Task: estimate the r²SCAN+rVV10 result for a 2D sheet of ReWS2Se2 (space group Cm) (1 ML) (remark: doubtful).
Answer: work function 4.32 eV

Task: estimate the r²SCAN+D4+SOC result for the (001) surface of Sb5Se8 (space group F-43m) (17.5 Å film) (remark: doubtful: the cells may differ in a second way, such as a distortion that only some of them made, so their differences needn't come from the stated change).
Answer: work function 4.70 eV

Q: What does r²SCAN give for the (110) surface plane of Zn5Ni4Ir (space group P4/mmm) (thickness t = 6.2 Å)?
A: The work function is 4.88 eV.

Task: estimate the HSE12s result for the (100) surface of Ag4Al7 (space group C2/m) (9.1 Å film).
Answer: work function 3.84 eV

Task: estimate the HSE result for the (110) surface plane of GaFeHf4 (space group P4/mcc) (thickness t = 9.0 Å).
Answer: work function 3.21 eV

Task: estimate the GGA-PBEsol result for the (001) surface plane of Sn4CdTe5 (space group I4/mmm) (thickness t = 15.5 Å) (remark: doubtful).
Answer: work function 4.36 eV

Task: estimate the HSE result for a (001) thin film of indium monoselenide (slab thickness of about 9 Å) (remark: doubtful).
Answer: work function 4.21 eV

Q: What does r²SCAN+D3(BJ) give for the (100) surface of MgCuZn2Se4 (space group I-42m) (14.0 Å film)?
A: The work function is 5.40 eV.